Simulation summary

Compound	Space group	Case	Theory	Surface energy [J/m²]
BiSe2	P-3m1	(11-20) surface	r²SCAN+rVV10	0.23
La3Al	I4/mmm, tetragonal	(112)-oriented surface	DFT-PBEsol	0.86